DFT results

ceria (CeO2), N in an interstitial position / HSE06 (remark: a lower state may be missing; a further charge may be stable; this method missed its lab check) / maximum stable charge state 3 e / lowest stable charge state -1 e
aqueous cleavage of the Ga-O bond of [Ga(OH)3-OSi(OH)3]⁻ (a cluster model of a silicate of Ga) by H2O2 (keeping its O-O bond), pathway with the entering group first bound to the metal, at 1 M etchant with 3 more explicit waters / ωB97M-V/SMD//B3LYP-D4 (remark: this method missed its lab check; the metal has fewer neighbors than in many solids, so may react far more easily than its film; the metal may hold too few waters; ωB97M-V's barriers on metals are below measured ones; forms with a further bridge, which can be much lower, were left out) / Gibbs free energy barrier at 25 °C (largest rise from the reactants or any preceding minimum) 66.9 kJ mol⁻¹ / log10 of the reaction rate per bond in 1/s from the Eyring equation at 25 °C with 1 M etchant 1.1
amorphous In-Ga-Zn oxide (In:Ga:Zn = 2:1:2), In atom (neighbours O at 2.14, 2.14, 2.15, 2.16 and 2.18 Å; nearest metal Zn at 2.93 Å; 4.56 Å from the defect) at an O vacancy (charge +1; the missing O was bonded to 2 In and 1 Zn; nearest metals In at 2.0 Å, In at 2.1 Å, Zn at 2.3 Å, Zn at 2.9 Å and Ga at 3.6 Å) / HSE06 on r2SCAN geometries (remark: not checked against measurements; a learned potential made the glass; it may ionize in a larger cell; this method's Ga and In couplings were 30 to 70% too small in two measured radicals; the isotropic part lacks core polarization; this form is never the stable one in HSE06) / Fermi contact term for ¹¹⁵In 108 MHz / principal ¹¹⁵In hyperfine coupling constant of least magnitude 107 MHz / second-strongest principal hyperfine coupling to the indium-115 nucleus 108 MHz / largest-magnitude eigenvalue of the In-115 hyperfine matrix 109 MHz
the gas-phase reaction SiH3Br → SiH3 + Br / a collision-limit estimate on r2SCAN-D4//PBE0-D3(BJ) with Lindemann falloff (remark: not checked against measurements) / decadic logarithm of the maximum rate coefficient in s⁻¹ at 300 °C in 100 Pa of N2 -20.0
amorphous SiBCN containing 8 atomic percent hydrogen (modeled as Si28B24N54C8H10), one CO molecule, most stable site in a single supercell, center 2.71 Å from the nearest unperturbed host atom, shortest guest–host distance d(C–H) = 2.39 Å / PBE0-D3(BJ) on r2SCAN+rVV10 geometries (remark: not checked against measurements; the glass is a bond-switching model; for the intact gas, which may also react with the glass) / solution energy (relative to the free gas, negative if bound) -0.33 eV
Ru(0001) (clean surface), RuO4 adsorbed on a full inhibitor layer of 3-hexyne (bound by hexyne → C6H9* + ½ H2; 3.2 per nm²), A = 1.57 nm² per cell / transition-state theory on r2SCAN+rVV10 (remark: not checked against measurements; the adsorbed precursor is ionized, so this holds only at about one per cell; with estimated vibrations) / Arrhenius E_des for intact molecular desorption at 250 °C 0.96 eV / log10 of the desorption prefactor of the molecularly adsorbed species in s⁻¹ at 250 °C 15.4 / decadic logarithm of the molecular desorption rate constant in s⁻¹ at 150 °C 4.0 / decadic logarithm of the molecular desorption rate constant in s⁻¹ at 250 °C 6.2 / decadic logarithm of the molecular desorption rate constant in s⁻¹ at 350 °C 7.6
polar Pca2₁ Hf0.5Zr0.5O2 containing Mg on 3.12% of cation sites together with compensating O-site vacancies on 1.56% of O sites, (111) film with εxx = εyy = 0% in the film plane, one quasirandom Zr16Hf15MgO63 supercell, monodomain, index 1 for the long axis, index 3 for the polarization direction relative to fluorite / r2SCAN (remark: not checked against measurements) / stiffness coefficient C11 348 GPa / stiffness coefficient C22 388 GPa / stiffness coefficient C33 390 GPa / stiffness coefficient C23 126 GPa / stiffness coefficient C13 102 GPa / stiffness coefficient C12 131 GPa
amorphous InGaZnO4, O atom (bonded to 1 In and 3 Ga; 2.39 Å from the defect) at interstitial H (charge -1; as H on metal; nearest metals Ga at 1.6 Å, Ga at 2.6 Å, In at 2.7 Å, Zn at 2.9 Å and Ga at 3.0 Å) / HSE06 on r2SCAN geometries (remark: such values missed their lab check; a learned potential made the glass; usually not the lowest form at this charge) / nuclear quadrupole coupling constant C_Q of ¹⁷O -1.77 MHz
YCo2B2 (space group I4/mmm) / r2SCAN (remark: not checked against measurements) / square of the intraband plasma energy along the a axis 15.3 eV² / c-axis Drude plasma energy squared 25.9 eV²
Au3Cd (space group Pm-3m) / PBEsol / unit cell dimension a 4.1203 angstrom
beta-brass (CuZn) / PBEsol (remark: not checked against measurements) / electron-phonon coupling strength λ 0.310 / λtr 0.351 / ω_log 11.7 meV
a shorted capacitor of polar (Pca21) Hf0.5Zr0.5O2 (111) between Ru(0001) electrodes, 6 cation planes thick, ordered alloy, hcp Ru strained to fit the film, abrupt single-domain model, polarization counted from cubic fluorite, with Al in place of all the outermost cations and 1/2 O removed for each outermost cation at its top interface, polarized away from the top interface / r2SCAN+rVV10 (remark: not checked against measurements) / out-of-plane polarisation at the film centre normalised to the bulk value 103 %
a-InGaZnO (In:Ga:Zn = 1:3:2), metal with a share of the trapped electrons at an O vacancy holding one H (charge -1; with two electrons trapped on metals) / HSE06 on r2SCAN geometries (remark: such values missed their lab check; a learned potential made the glass; some sites may ionize in a larger cell; some sites aren't minima in HSE06; some sites include a lasting rearrangement of the glass; most sites are probably less stable than at charge +1) / ⁷¹Ga QCC magnitude (C_Q), avg. of 14 sites where the metal is Ga 23.2 MHz / ⁷¹Ga nuclear quadrupole coupling constant C_Q (smallest absolute value, 14 sites with Ga in that position) 13.3 MHz / maximum absolute ⁷¹Ga quadrupolar coupling constant C_Q among 14 sites where that atom is Ga 32.4 MHz / site-to-site variation (1σ) in the magnitude of the ⁷¹Ga nuclear quadrupole coupling constant C_Q among 14 gallium sites 6.6 MHz
SiN(C(CH3)(NCH(CH3)2))(CH(CH3)2) adsorbed on Si-terminated CoSi2(111) / rev-vdW-DF2 / net atoms-in-molecules (AIM) charge of the adsorbate 0.00 e / work function change upon adsorption at one adsorbate per 1.49 nm² -1.46 eV / highest harmonic wavenumber of the adsorbate 3121 cm-1
Al(C2H5)3(ads) → Al(C2H5)2(ads) + C2H5(ads) on mixed-terminated (Al/Sc) Al3Sc(111) / rev-vdW-DF2 (remark: this method missed its lab check) / energy barrier for the surface reaction from the adsorbed initial state 0.18 eV / energy of the activated complex relative to the reactant in the gas phase -1.25 eV
polar orthorhombic (Pca21) HfO2 with Lu on 6.25% of the cation sites and Nb on 6.25% of the cation sites, stress-free, one quasi-random Hf28Lu2Nb2O64 cell, uniform polarization reversal with the polar and spacer layers swapping roles / PBEsol (remark: the same calculation in r2SCAN+rVV10 missed its lab check; another path to the same state is lower; real films switch at far lower fields) / intrinsic Ec from the steepest slope of the path (forward) 14.8 MV/cm / backward intrinsic coercive field (maximum-slope estimate from the switching path) 14.7 MV/cm